| compound | system | method | remark | effective formation energy, measured from the perfectly stoichiometric bulk crystal at 300 °C [eV] |
|---|---|---|---|---|
| Si vacancy on the Si/W-terminated (110) surface of C11b WSi2 | without surface reconstruction | DFT (r2SCAN) | not checked against measurements; this ideal face wouldn't be stable in equilibrium; may not be converged with the cell's size | 1.36 |
| the Mo adatom on Si-terminated C11b MoSi2(112) | top atoms shifted to the lowest form found in the cut's own cell | DFT (r2SCAN) | not checked against measurements; may depend on the cell's size; uses lower magnetic states in which it wasn't relaxed; this form of the face wouldn't be stable in equilibrium; may not be converged with the cell's size | 2.22 |